Calculations on a vacant Zn site adjacent to a Cu-on-Zn substitution in wurtzite zinc oxide [P6_3mc] (charge -2, spin 1/2, about Cs symmetry, nucleus: O with 1 Cu at 1.82 Å and 2 Zn at 1.88 Å, 1.82 Å from the atom with the most spin) with r2SCAN on HSE06 geometries (remark: in a test radical the isotropic part was over 25% off the all-electron value) yield a ¹⁷O isotropic hyperfine coupling constant of -30.4 MHz and a uniaxial hyperfine constant b of the oxygen-17 nucleus (A∥ = a + 2b) of -25.7 MHz.